Calculated properties

[rMS-RPBEl] tetragonal Mo3Ta5 (space group P4/mmm): electronic density of states near the Fermi level (within about 0.4 eV) = 0.912 states/eV per atom
[r2SCAN] cubic Fe5Hf (space group F-43m): electronic density of states near the Fermi level (within about 0.4 eV) = 0.422 states/eV per atom, spin polarisation near the Fermi level = -21.73 %, maximum spin magnetic moment on a single atom = 2.996 Bohr magnetons
[r2SCAN] monoclinic Zn2PtBa2 (space group C2/m), gold replacing platinum, 1 of 6 replaced: electronic density of states near the Fermi level (within about 0.4 eV) = 0.643 states/eV per atom
[HSE06] tetragonal SnAuPd (space group I4mm): electronic density of states near the Fermi level (within about 0.4 eV) = 0.298 states/eV per atom
[HSE06] trigonal Bi3Pt2Te (space group P-3), selenium replacing tellurium, 1 of 6 replaced: electronic density of states near the Fermi level (within about 0.4 eV) = 0.368 states/eV per atom
[SOGGA] Ag3Cu (space group P4/nmm), neutral Cu vacancy, 32-atom cell: electronic density of states near the Fermi level (within about 0.4 eV) = 0.293 states/eV per atom
[HSE06] monoclinic iridium (space group C2/m), neutral interstitial nitrogen atom, 27 atoms per supercell: electronic density of states near the Fermi level (within about 0.4 eV) = 0.749 states/eV per atom
[LDA+U+SOC] tetragonal Hf3Te2 (space group I4/mmm), rhodium replacing hafnium (10-fold site), 1 of 15 replaced: electronic density of states near the Fermi level (within about 0.4 eV) = 0.645 states/eV per atom
[PBEsol] half-Heusler MnNiSb: electronic density of states near the Fermi level (within about 0.4 eV) = 0.304 states/eV per atom, spin polarisation near the Fermi level = 66.64 %, maximum spin magnetic moment on a single atom = 3.618 Bohr magnetons; vs experiment: ordered moment = 3.85 μB (half-Heusler, for Mn, spin moment only, XMCD sum rules)
[PBEsol] Nb3Ir (space group Pm-3n), Sb substituting for Ir, 25% Sb: electronic density of states near the Fermi level (within about 0.4 eV) = 0.940 states/eV per atom
[HSE06] tetragonal CrHf2Si2 (space group P4/mbm): electronic density of states near the Fermi level (within about 0.4 eV) = 0.308 states/eV per atom
[r2SCAN] cubic Zn4RuY (space group F-43m): electronic density of states near the Fermi level (within about 0.4 eV) = 0.522 states/eV per atom
[r2SCAN+SOC] rhombohedral Nb3TiC2N2 (space group R3m): electronic density of states near the Fermi level (within about 0.4 eV) = 0.310 states/eV per atom
[r2SCAN+rVV10] TaWSe4 (space group Pmma): electronic density of states near the Fermi level (within about 0.4 eV) = 0.433 states/eV per atom
[HSEsol] tetragonal Cu9PdRh2 (space group P4/mmm): electronic density of states near the Fermi level (within about 0.4 eV) = 0.437 states/eV per atom
[vdW-DF3-opt1] rhombohedral GaPd3Ca2 (space group R-3m): electronic density of states near the Fermi level (within about 0.4 eV) = 0.384 states/eV per atom
[PBEsol] tetragonal NiPtCa2N (space group P4/mmm): electronic density of states near the Fermi level (within about 0.4 eV) = 0.387 states/eV per atom
[HSE06] tetragonal InHfMg2 (space group P4/mmm), neutral magnesium vacancy, 32 atoms per supercell: electronic density of states near the Fermi level (within about 0.4 eV) = 0.386 states/eV per atom
[LDA] rhombohedral Mn3Ag4Te8 (space group R-3m), aluminum replacing manganese, 1 of 6 replaced: electronic density of states near the Fermi level (within about 0.4 eV) = 0.477 states/eV per atom, spin polarisation near the Fermi level = 37.27 %, total magnetization of the cell = 18 Bohr magnetons, maximum spin magnetic moment on a single atom = 4.147 Bohr magnetons
[r2SCAN] A15 Nb3Te, aluminum replacing niobium, 1 of 24 replaced: electronic density of states near the Fermi level (within about 0.4 eV) = 0.523 states/eV per atom
[SG4] hexagonal GaCu3Mg2 (space group P63/mmc): electronic density of states near the Fermi level (within about 0.4 eV) = 0.280 states/eV per atom
[HSE12s] rhombohedral Y3MgBa3Se8 (space group R-3m), neutral yttrium vacancy, 30 atoms per supercell: electronic density of states near the Fermi level (within about 0.4 eV) = 0.232 states/eV per atom
[r2SCAN+SOC] tetragonal ZnRh2Mg (space group P4/mmm), neutral antisite rhodium on the magnesium sublattice, 32 atoms per supercell: electronic density of states near the Fermi level (within about 0.4 eV) = 0.729 states/eV per atom
[HSE03] triclinic Ag2Te2S (space group P-1): electronic density of states near the Fermi level (within about 0.4 eV) = 0.362 states/eV per atom